{"compound": "MgTi4S8", "space_group": "R-3m", "system": "Se at the S position (Se_S) (4-fold site), dopant: Se, 12.5%", "method": "r2SCAN", "density of states within about 0.4 eV of the Fermi level [states/eV per atom]": 0.494}